V_Ge near the HfO2/Ge(001) interface (0.5 Å into the Ge from interface 1, the upper (001) face of Ge against HfO2, at a site bonded to 2 Ge + 2 O) was studied in HSE06 hybrid DFT (remark: one site in one model; shallow levels aren't counted; includes a wider rearrangement of the stack), where its energetically favored charge state with EF at the VBM of germanium equals 0.00 e and its equilibrium defect charge for the Fermi level at EC of Ge equals -1 e.